[PBEsol+DMFT] LaMnSbO6 [P312], -1% biaxial strain in the (10-10) plane: largest lasting magnetic moment of any d shell in the paramagnetic regime = 2.969 μB, largest unscreened (instantaneous) d-shell local moment = 3.165 μB
[PET-OMat-S (machine-learned potential)] V6IrGa [Pm-3]: cell volume per atom = 13.7 Å³/atom
[r2SCAN] Ti3Co2In3 [P-62m, #189]: calculated band gap Eg = 0.00 eV
[WC] Ag2Ga2SeSTe2 [C2, #5]: enthalpy of formation = -0.31 eV/atom
[HSE06] PtAl7 [P-1, #2]: calculated band gap Eg = 0.00 eV
[HSE06] Y2Sc2As3S [Cmmm, #65]: density of states within about 0.4 eV of the Fermi energy = 0.219 states/eV per atom, highest Γ-point phonon frequency of the simulation cell = 309.1 1/cm, formation energy referenced to the Cmmm phases of Sc4As3S and Y4As3S = 56.91 meV per atom
[PBEsol] Ca2RuZnO6 [I4/m]: enthalpy of formation = -1.90 eV/atom
[HSE12s] TiPdPtGa [F-43m, #216], on the lattice of TiPdNiGa: density of states within about 0.2 eV of the Fermi energy = 0.536 states/eV per atom, average band velocity magnitude at EF = 4.408 10⁵ m/s
[TM] Ti2RuMoN2 [Imm2] (remark: doubtful: it includes the strain energy of another functional's geometry): enthalpy of formation = -0.81 eV/atom
[r2SCAN] Ag2AlF5 [Immm, #71] (remark: without LO-TO splitting): highest Γ-point phonon frequency = 600 1/cm
[PET-OMat-S (machine-learned potential)] Ba2TlTaO6 [Fm-3m, #225], +1.6% uniaxial strain along [001]: softest optical mode frequency at q = 0 (negative if unstable) = -100.0 1/cm
[PET-OMat-S (machine-learned potential)] ScPt2Sn [P4/mmm, #123]: elastic stiffness c11 = 172.7 GPa, elastic stiffness c12 = 94.43 GPa, elastic stiffness c13 = 121.8 GPa, elastic stiffness c33 = 171.6 GPa, elastic stiffness c44 = 35.21 GPa
[HSE06] Ga2S2Te [I41md]: calculated band gap Eg = 3.08 eV
[r2SCAN0] SnGe3Si6 [R3m, #160], +1.2% biaxial strain in the (0001) plane: calculated band gap Eg = 1.48 eV
[PBEsol] ScNaSSe [R3m, #160]: softest optical mode frequency at q = 0 (negative if unstable) = 91.63 1/cm
[r2SCAN] Ca2La4Sn2AsN [I4/mmm]: calculated band gap Eg = 0.00 eV